Simulation summary

| Crystal | Symmetry | Method | Energy of formation [eV/atom] |
|---|---|---|---|
| CoTiW2S6 | P312 | r²SCAN+rVV10 | -0.96 |
| Sr₃Nb₂CS₄ | P2/c, No. 13 | r2SCAN | -1.78 |
| (O₂)Al₂F₇ | P1̄, No. 2 | r²SCAN+rVV10 | -2.86 |
| Na₄CdO₃ | Cc, No. 9 | r²SCAN+rVV10 | -1.35 |
| rhodium monoarsenide (RhAs) | Pnma, No. 62 | r²SCAN+rVV10 | -0.54 |
| Mg₃WP₄ | Pca2₁, No. 29 | r²SCAN+rVV10 | -0.48 |
| GdScB₄ | P6/mmm, No. 191 | r2SCAN | -0.70 |
| InGa2Ge3 | R3m | r2SCAN | 0.03 |